trigonal C1 Si1 Sn2 (11-20) surface in P3m1, 5.9 Å film by PBE → average nearest-neighbor distance ⟨dNN⟩ 2.284 Å, slab thickness between the outermost nuclei 5.008 Å, minimum interatomic distance 2.111 Å
dicopper antimonide, (001) film, about 12 Å thick, with Pb for the outermost Sb by PBE → computed energy gap 0.0 eV
tetragonal As2 In3 Sb1 (100) surface in I-4m2, 8.8 Å film by LDA (remark: doubtful: it includes the strain energy of another functional's geometry) → surface energy per unit area 0.6 J m-2
orthorhombic Ti-Al compound TiAl2 (010) surface in Cmmm, 6.0 Å film by WC → density of electronic states g(E) within roughly 0.2 eV on either side of the Fermi level 0.421 states/eV per atom
rhombohedral Ag-Al compound AgAl (10-10) surface in R-3m, 5.1 Å film by PBEsol → work function Φ 4.4 eV
PdNi2 in P-3m1 by PBE → softest optical mode frequency at q = 0 (negative if unstable) 91.99 cm^-1
orthorhombic Mn-Co-Pd-Ni compound MnCoPdNi (110) surface in Pmm2, 8.5 Å film by PBEsol → net magnetic moment μ 1.6 μB/atom
bcc molybdenum (111) surface, 5.4 Å film by PBE (remark: doubtful: it includes the strain energy of another functional's geometry) → surface energy per unit area 3.1 J m-2; vs experiment: Mo (bcc, Im-3m): mean surface energy 2.2 J/m²
zinc-blende gallium monoarsenide (110) surface in F-43m, 22.4 Å film by LDA (remark: doubtful: it includes the strain energy of another functional's geometry) → surface energy per unit area 0.8 J m-2; vs experiment: surface energy 0.86 J/m² (zinc-blende, (110) face)
monoclinic ordered Zr0.25Ti0.75O2 in Pm by PBE → computed widest gap in the density of states around EF 2.908 eV, computed energy of the lowest unoccupied state relative to the highest occupied state 2.908 eV
Sn3S4Se2 in P-3m1 by LDA → computed widest gap in the density of states around EF 0.394 eV, computed energy of the lowest unoccupied state relative to the highest occupied state 0.394 eV
trigonal titanium disulphide in P-3m1, sheet, 1 layer by PBE+D3(BJ) → formation energy from the elements -1.3 eV atom⁻¹